formula, space group, system, method, remark, result
K2Cs, P6_3/mmc, "under biaxial strain of -3% in the (0001) plane, other dimensions fixed", GGA-PBEsol, doubtful, strain energy 7.772 meV per atom
MoNbS4, -, "atomically thin sheet, both in-plane lattice constants changed by -1%", PET-OMat-S (machine-learned potential), -, strain energy 2.476 meV per atom; average in-plane stress (tensile positive) -1.270 N/m
FeScGe, P-62m, -0.5% (10-10) biaxial strain, PET-OMat-S (machine-learned potential), -, strain energy 0.466 meV per atom; average in-plane stress (tensile positive) -0.907 GPa
GeScSb3S7, P3m1, -3% [0001] uniaxial strain, GGA-PBEsol, doubtful: it includes the strain energy of another functional's geometry, strain energy -1.229 meV per atom
Ti2SnBa3O9, P4/mmm, +0.5% (100) biaxial strain, CHGNet 0.3.0 (machine-learned potential), -, strain energy 0.611 meV per atom; average in-plane stress (tensile positive) 1.354 GPa
NiFeMn2, P4/mmm, +1% (100) biaxial strain, MEAM (force field), -, strain energy 1.151 meV per atom; average in-plane stress (tensile positive) 1.502 GPa
InScO3, R3c, +2.4% (0001) biaxial strain, GGA-PBEsol, doubtful, strain energy 13.63 meV per atom
GeSb2Se2Te2, -, "atomically thin sheet, both in-plane lattice constants changed by +0.75%", PET-OMAD-S (machine-learned potential), -, strain energy 0.521 meV per atom; average in-plane stress (tensile positive) 0.540 N/m
SnPt2Li, P6_3/mmc, "under biaxial strain of +1.5% in the (0001) plane, other dimensions fixed", GGA-PBE, -, strain energy 6.943 meV per atom; average in-plane stress (tensile positive) 4.029 GPa
SiGe, Ama2, -1% uniaxial strain along [010], MACE-MPA-0 (machine-learned potential), -, strain energy 0.552 meV per atom; uniaxial stress (tension positive) -0.805 GPa
K2NiF4-type barium orthoplumbate, -, +3.6% [001]/[110] shear strain, PET-OMAD-S (machine-learned potential), -, strain energy 2.641 meV per atom; shear stress 1.359 GPa
SnW2MoS8, P3m1, -1% uniaxial strain along [11-20], GFN1-xTB (tight binding), doubtful: it relaxed to a cell whose proportions differ from the given one's by over 8%, strain energy 0.967 meV per atom; uniaxial stress (tension positive) -1.854 GPa
dyscrasite (Ag3Sb), Pmm2, +0.8% [100] uniaxial strain, SevenNet-l3i5 (machine-learned potential), doubtful: it relaxed to a cell whose proportions differ from the given one's by over 8%, strain energy 0.043 meV per atom; uniaxial stress (tension positive) 0.083 GPa
O3-ScNaO2, R-3m, "under biaxial strain of +3% in the (0001) plane, other dimensions fixed", GGA-PBEsol, -, strain energy 20.36 meV per atom; average in-plane stress (tensile positive) 9.142 GPa
Cu6Hg3As4S12, R3, -1.5% uniaxial strain along [0001], GGA-PBEsol, -, strain energy 1.191 meV per atom; uniaxial stress (tension positive) -1.270 GPa
Li8PbO6, R-3, "-3% biaxial strain in the (11-20) plane, other dimensions held", GGA-PBEsol, -, strain energy 13.03 meV per atom; average in-plane stress (tensile positive) -7.313 GPa
Hg2Cd2S3Se, P3m1, +2% (10-10) biaxial strain, GGA-PBEsol, -, strain energy 4.557 meV per atom; average in-plane stress (tensile positive) 1.485 GPa
Sn2GeSeTe2, P-3m1, "under biaxial strain of -1.5% in the (10-10) plane, other dimensions fixed", PET-MAD-S 1.6 (machine-learned potential), -, strain energy 4.183 meV per atom; average in-plane stress (tensile positive) -1.627 GPa
ZrHfSrBaO6, Pmmm, +1.5% [001]/[010] shear strain, MACE-MPA-0 (machine-learned potential), "doubtful: the cells may differ in a second way, such as a distortion that only some of them made, so their differences needn't come from the stated change", strain energy -2.129 meV per atom; shear stress 0.891 GPa
WTaC2, R-3m, -1.2% [1-100] uniaxial strain, MACE-MPA-0 (machine-learned potential), -, strain energy 1.611 meV per atom; uniaxial stress (tension positive) -3.978 GPa
MoSTe, R3m, -1.6% (0001) biaxial strain, rev-vdW-DF2, -, strain energy 7.272 meV per atom; average in-plane stress (tensile positive) -3.392 GPa
SnSi4C5, P3m1, -2.4% (0001) biaxial strain, GGA-PBE, -, strain energy 21.92 meV per atom; average in-plane stress (tensile positive) -12.93 GPa
Al6N5P, Cm, "-3% biaxial strain in the (001) plane, other dimensions held", GGA-PBE, -, strain energy 27.48 meV per atom; average in-plane stress (tensile positive) -12.81 GPa
Ni2MgO3, P-3m1, -2% (0001) biaxial strain, rigid-ion Morse (force field), -, strain energy 9.133 meV per atom; average in-plane stress (tensile positive) -8.126 GPa